Simulation summary

compound	case	functional	remark	stable charge state throughout the Si band gap [e]
a Si dangling bond (backed by three O) with added CH3 near the interface of SiO2 on Si(001)	3.1 Å into the amorphous SiO2 from interface 1	HISS	one site in one model; shallow levels aren't counted; a lower structure may be missing	0.00